First-principles data

RbSiH2 (C2), +2% biaxial strain in the (100) plane; DFT-PBEsol; mean atomic volume: 23.7 Å3/atom
Sn2PtS4Se2 (#156); DFT (LDA) (remark: doubtful: the gap is so narrow that the bands may be inverted); direction-averaged hole mass m_h (harmonic mean): 1.157 mₑ